Calculated properties

Q: What does LDA give for rutile-structured TiO₂ with Ti-site co-substitution of 1 Al and 1 Ta per 8-f.u. supercell (most energetically favorable configuration examined, (101) film epitaxially constrained to the MoO₂ lattice, symmetry P1, ideal rutile parent-cell axes) (remark: the same calculation in PBEsol on the r2SCAN+rVV10 structure missed its lab check; for one orientation of the dopants)?
A: The high-frequency dielectric constant along a is 5.88, the ε^∞_bb is 6.10 and the electronic (ion-clamped) permittivity along c is 7.40.

Task: estimate the PBEsol ΔSCF on r2SCAN+rVV10 geometries result for an N atom (in C2H6N; bonded to 2 C, and to 2 Zn of the surface; one of 2 alike) of the adsorbed product of the step Hf(NMe2)3* → Hf(NMe2)2* + NMe2* (earlier: Hf(NMe2)4 dissociates at its bond to NMe2) on bare w-ZnO(101̄0) (adsorbate coverage of 0.75 per nm²) (remark: not checked against measurements; the product may have lower forms).
Answer: N 1s XPS peak shift in binding energy, with N bonded to 2 C and one Hf in vapor-phase Hf(NMe2)4 set to zero 0.58 eV